Ca4HoO10B3 (Cm, #8); HSE06 (remark: 4f levels left out); calculated smallest valence-to-conduction band separation at the same k-point: 6.24 eV
Ti2CN (R-3m, #166); r²SCAN; mean Bader basin volume V_Bader of Ti: 7.7 Å^3; mean Bader basin volume V_Bader of C: 12.2 Å^3; mean Bader basin volume V_Bader of N: 11.5 Å^3
Ru3Sc2Si (P6_3/mmc, #194); r²SCAN; CIE 1976 lightness: 82; CIE a*: -1; CIELAB b*: 0.00; C* value in CIELAB color space: 1
Nb5TiSb2 (P-4m2, #115); r²SCAN; 5p orbital population per Sb atom (occupied states): 3.4; Sb 5p-band center vs. E_F (occupied states): -4.14 eV
Mg4RuIrSn2 (P-6m2); r²SCAN; ρλ along the worst axis: 17.8 ×10⁻¹⁶ Ω m²
CuI2Br4 (P1); r²SCAN+rVV10 shifted to the HSE06 gap; n(589 nm) at 33° from c: 0.99; 589 nm refractive index along an indicatrix axis inclined at 54° to a: 1.83; refractive index for 589 nm light polarised at an angle of 36° to the b-axis: 5.97
Sc2CoNi3 (R-3m); r²SCAN; mean Bader basin volume V_Bader of Sc: 10.7 Å^3; mean Bader basin volume V_Bader of Co: 14.8 Å^3; mean Bader basin volume V_Bader of Ni: 14.9 Å^3
VCeCl6 (C2/m, #12); r²SCAN+U+rVV10; minimum V–Cl interatomic distance: 2.38 Å; minimum Ce–Cl interatomic distance: 2.73 Å
CuPd4Ti (C2/m, #12); r²SCAN; magnitude of C_Q(Cu): 21.2 MHz; highest zero-field quadrupole resonance frequency of the Cu nuclei: 10.8 MHz
PtRh2YB (P4/mmm, #123); r²SCAN; calculated bandgap: 0.0 eV
PaSrCl6 (R-3, #148); r²SCAN+rVV10; shear elastic modulus: 8.3 GPa; E-modulus: 21.5 GPa; Poisson's ratio: 0.30; ρ_calc: 3.60 g/cc; incompressibility K: 18.2 GPa; A^U: 2.0
Li2BaHfS4 (I-42m); r²SCAN; splitting of the top two valence bands: 0.31 eV
PrNd2Pm3N6 (C2/m); HSE06 (remark: 4f levels left out); calculated bandgap: 0.6 eV
Cs2HfW3O12 (C2); r²SCAN; hole effective mass at 6° from the c* axis: 1.8 m0; hole eff. mass (b direction): 7.1 m0; hole effective mass at 6° from the a axis: 7.8 m0
Fe2CoAuN (P4/mmm); r²SCAN; 2p orbital population per N atom (occupied states): 4.4; N 2p-band center vs. E_F (occupied states): -6.54 eV
Sn5Rh3Dy2 (Cmc2_1, #36); r²SCAN; 5d orbital population per Dy atom (occupied states): 2.2; Dy 5d-band center vs. E_F (occupied states): -2.54 eV; 4d orbital population per Rh atom (occupied states): 8.5; Rh 4d-band center vs. E_F (occupied states): -2.49 eV; 5s orbital population per Sn atom (occupied states): 1.3; Sn 5s-band center vs. E_F (occupied states): -7.72 eV
RuMnTiSi (F-43m, #216), 99Ru Mössbauer spectrum; r²SCAN; isomer shift (IS) at the Ru site relative to Ru metal: -0.23 mm/s; ruthenium electric field gradient (EFG) asymmetry parameter: 0.00
Sn4Pd2Sb (R-3m, #166); r²SCAN; total DOS at the Fermi energy calculated with SOC: 0.48 per eV per atom
K2Rb3AtO6 (C2/m, #12); HSE06; calculated bandgap: 2.6 eV
IrY6I10 (P-1, #2); HSE06; calculated bandgap: 0.6 eV
Ba4Pd3Au (Pmm2); r²SCAN; minimum Pd–Au interatomic distance: 2.92 Å; d_NN(Pd–Pd): 2.94 Å; minimum Ba–Pd interatomic distance: 3.28 Å
MnTiB2O6 (R-3, #148); r²SCAN+U; rate of change of the band gap with pressure: -33.2 meV/GPa; calculated band gap volume deformation potential: 4.92 eV; calculated direct-gap volume deformation potential a_V: 4.71 eV; logarithmic derivative of the magnetic moment with respect to volume: 0.09; incompressibility K: 148 GPa
Ag8Si (I4/mmm, #139); r²SCAN; free-carrier plasma energy without interband screening: 6.30 eV; lowest of the three principal unscreened plasma energies: 6.03 eV; −Re(ε)/Im(ε) at a wavelength of 633 nm: 2.0; opaque-surface solar absorptance α_sol: 19 %; T_lum (film thickness 10 nm): 37 %; spectral width of the indefinite-permittivity range: 0.00 eV
VCaSi2O7 (C2, #5); r²SCAN+U; energy above hull (E_hull): 56 meV/atom; ρ_calc: 3.49 g/cc